## Li<sub>2</sub>CeP<sub>2</sub>(0001)/Sr<sub>4</sub>As<sub>2</sub>O(001) heterojunction
r2SCAN+rVV10 with HSE06 band edges results
VBO (Li<sub>2</sub>CeP<sub>2</sub> − Sr<sub>4</sub>As<sub>2</sub>O): -0.781 eV
CBO (Li<sub>2</sub>CeP<sub>2</sub> − Sr<sub>4</sub>As<sub>2</sub>O): -1.09 eV

## R-3m CsICl2(11-20) on P-6m2 InSe(0001)
r2SCAN+rVV10 with HSE06 band edges results
VBO (CsICl<sub>2</sub> − InSe): -0.817 eV
CBO (CsICl<sub>2</sub> − InSe): 1.29 eV

## As<sub>2</sub>Te<sub>3</sub>(201)/SnO<sub>2</sub>(100) heterojunction
r2SCAN+rVV10 with HSE06 band edges results
VBO (As<sub>2</sub>Te<sub>3</sub> − SnO<sub>2</sub>): 3.08 eV
CBO (As<sub>2</sub>Te<sub>3</sub> − SnO<sub>2</sub>): 0.891 eV

## R3m BaTiO3(11-20) on I4/mcm BaTe2(112), fit 2
r2SCAN+rVV10 with HSE06 band edges results
VBO (BaTiO<sub>3</sub> − BaTe<sub>2</sub>): -3.16 eV
CBO (BaTiO<sub>3</sub> − BaTe<sub>2</sub>): -0.575 eV

## CuGaSe<sub>2</sub>(101)/BeS(110) heterojunction
r2SCAN+rVV10 with HSE06 band edges results
VBO (CuGaSe<sub>2</sub> − BeS): 1.65 eV
CBO (CuGaSe<sub>2</sub> − BeS): -1.07 eV

## MgGeO<sub>3</sub>(110)/tetragonal ZrO<sub>2</sub>(001) heterojunction
r2SCAN+rVV10 with HSE06 band edges results
VBO (MgGeO<sub>3</sub> − ZrO<sub>2</sub>): 0.778 eV
CBO (MgGeO<sub>3</sub> − ZrO<sub>2</sub>): -0.329 eV

## Te(10-10)/BaAu<sub>2</sub>P<sub>4</sub>(011) heterojunction
r2SCAN+rVV10 with HSE06 band edges results
VBO (Te − BaAu<sub>2</sub>P<sub>4</sub>): 0.0187 eV
CBO (Te − BaAu<sub>2</sub>P<sub>4</sub>): -0.336 eV

## CaHCl(001)/NaCl(100) heterojunction
r2SCAN+rVV10 with HSE06 band edges results
VBO (CaHCl − NaCl): 1.01 eV
CBO (CaHCl − NaCl): -0.755 eV

## KSmS<sub>2</sub>(0001)/InP(111)A heterojunction, fit 3
r2SCAN+rVV10 with HSE06 band edges results
remark: 4f levels left out
VBO (KSmS<sub>2</sub> − InP): -1.67 eV
CBO (KSmS<sub>2</sub> − InP): 0.0394 eV

## SnS<sub>2</sub>(0001)/AlF<sub>3</sub>(0001) heterojunction
r2SCAN+rVV10 with HSE06 band edges results
VBO (SnS<sub>2</sub> − AlF<sub>3</sub>): 7.14 eV
CBO (SnS<sub>2</sub> − AlF<sub>3</sub>): -1.32 eV

## MgCl<sub>2</sub>(0001)/B<sub>6</sub>P(0001) heterojunction
r2SCAN+rVV10 with HSE06 band edges results
VBO (MgCl<sub>2</sub> − B<sub>6</sub>P): -2.14 eV
CBO (MgCl<sub>2</sub> − B<sub>6</sub>P): 1.66 eV

## InGaN<sub>2</sub>(100) [wurtzite (11-20)]/tetragonal BaTiO<sub>3</sub>(110) heterojunction, fit 2
r2SCAN+rVV10 with HSE06 band edges results
VBO (InGaN<sub>2</sub> − BaTiO<sub>3</sub>): 1.61 eV
CBO (InGaN<sub>2</sub> − BaTiO<sub>3</sub>): -0.0790 eV

## RbYS<sub>2</sub>(10-14)/Ag<sub>2</sub>SiO<sub>3</sub>(011) heterojunction
r2SCAN+rVV10 with HSE06 band edges results
VBO (RbYS<sub>2</sub> − Ag<sub>2</sub>SiO<sub>3</sub>): 0.213 eV
CBO (RbYS<sub>2</sub> − Ag<sub>2</sub>SiO<sub>3</sub>): 1.41 eV

## Cs<sub>2</sub>TeBr<sub>6</sub>(100)/BaO<sub>2</sub>(001) heterojunction
r2SCAN+rVV10 with HSE06 band edges results
VBO (Cs<sub>2</sub>TeBr<sub>6</sub> − BaO<sub>2</sub>): 0.119 eV
CBO (Cs<sub>2</sub>TeBr<sub>6</sub> − BaO<sub>2</sub>): -1.30 eV

## I4/mmm Ba4Sb2O(001) on Fm-3m SrO(100)
r2SCAN+rVV10 with HSE06 band edges results
VBO (Ba<sub>4</sub>Sb<sub>2</sub>O − SrO): 2.52 eV
CBO (Ba<sub>4</sub>Sb<sub>2</sub>O − SrO): -1.30 eV

## Mg<sub>2</sub>V<sub>2</sub>O<sub>7</sub>(001)/LiI(110) heterojunction
r2SCAN+rVV10 with HSE06 band edges results
VBO (Mg<sub>2</sub>V<sub>2</sub>O<sub>7</sub> − LiI): -2.87 eV
CBO (Mg<sub>2</sub>V<sub>2</sub>O<sub>7</sub> − LiI): -3.61 eV

## Rb<sub>2</sub>TeCl<sub>6</sub>(111)/Li<sub>3</sub>P(0001) heterojunction
r2SCAN+rVV10 with HSE06 band edges results
VBO (Rb<sub>2</sub>TeCl<sub>6</sub> − Li<sub>3</sub>P): -2.59 eV
CBO (Rb<sub>2</sub>TeCl<sub>6</sub> − Li<sub>3</sub>P): -0.800 eV

## BiO<sub>2</sub>(100)/ScAl<sub>3</sub>N<sub>4</sub>(010) [wurtzite (11-20)] heterojunction
r2SCAN+rVV10 with HSE06 band edges results
VBO (BiO<sub>2</sub> − ScAl<sub>3</sub>N<sub>4</sub>): -0.632 eV
CBO (BiO<sub>2</sub> − ScAl<sub>3</sub>N<sub>4</sub>): -3.36 eV

## P-3m1 MgI2 (0001)/Pnma LaCrO3 (110) junction
r2SCAN+rVV10 with HSE06 band edges results
VBO (MgI<sub>2</sub> − LaCrO<sub>3</sub>): -0.965 eV
CBO (MgI<sub>2</sub> − LaCrO<sub>3</sub>): -1.23 eV

## Li<sub>3</sub>Sb(111)/GaAs(111)B heterojunction, fit 2
r2SCAN+rVV10 with HSE06 band edges results
VBO (Li<sub>3</sub>Sb − GaAs): 0.460 eV
CBO (Li<sub>3</sub>Sb − GaAs): 0.183 eV

## R-3m Ba2NF(0001) on R-3m NiCl2(0001)
r2SCAN+rVV10 with HSE06 band edges results
VBO (Ba<sub>2</sub>NF − NiCl<sub>2</sub>): 2.45 eV
CBO (Ba<sub>2</sub>NF − NiCl<sub>2</sub>): 0.0563 eV

## P63mc AlN(11-20) on P2/c Lu2WO6(101), fit 2
r2SCAN+rVV10 with HSE06 band edges results
VBO (AlN − Lu<sub>2</sub>WO<sub>6</sub>): 1.11 eV
CBO (AlN − Lu<sub>2</sub>WO<sub>6</sub>): 2.02 eV

## RhF<sub>3</sub>(01-12)/rhombohedral Al<sub>2</sub>O<sub>3</sub>(01-12) heterojunction
r2SCAN+rVV10 with HSE06 band edges results
VBO (RhF<sub>3</sub> − Al<sub>2</sub>O<sub>3</sub>): 0.817 eV
CBO (RhF<sub>3</sub> − Al<sub>2</sub>O<sub>3</sub>): -4.18 eV

## ScNiSb(110)/BaZrO<sub>3</sub>(110) heterojunction
r2SCAN+rVV10 with HSE06 band edges results
VBO (ScNiSb − BaZrO<sub>3</sub>): 3.80 eV
CBO (ScNiSb − BaZrO<sub>3</sub>): -0.519 eV